Computed values

NiHgMgF6 (P-31c); r²SCAN+U; magnetic moment 0.00 μB per atom
RbAs2Cl8 (C2/m); r²SCAN+rVV10; magnetic moment 0.00 μB per atom
C26H24CoN10O4S4 (P-1); r²SCAN+rVV10; magnetic moment 0.04 μB per atom
MoMgKF6 (Imma); r²SCAN+U; magnetic moment 0.33 μB per atom
WYbF6 (P-1); r²SCAN+U; magnetic moment 0.25 μB per atom
Be4RuMn (F-43m); DFT-r2SCAN; magnetic moment 0.51 μB per atom
ZnBa4O (Cmcm); DFT-r2SCAN; magnetic moment 0.00 μB per atom
CrMgON (P4/mmm); DFT-r2SCAN; magnetic moment 0.00 μB per atom
Ga2FeO4 (I41/amd); r²SCAN+U; magnetic moment 0.00 μB per atom
CrSc3Na3O8 (R-3m); r²SCAN+U; magnetic moment 0.00 μB per atom
C7H5MnNO5 (P21/c); r²SCAN+rVV10; magnetic moment 0.00 μB per atom
ZrFe2Ba3O8 (P-3m1); r²SCAN+U; magnetic moment 0.00 μB per atom
Th3CeN4 (Cmmm); DFT-r2SCAN; magnetic moment 0.00 μB per atom
Ti5VAu2 (P-4m2); DFT-r2SCAN; magnetic moment 0.00 μB per atom
Pu2Br3F2 (C2/m); r²SCAN+rVV10; magnetic moment 1.57 μB per atom
MnSn3S6 (P21/m); DFT-r2SCAN; magnetic moment 0.00 μB per atom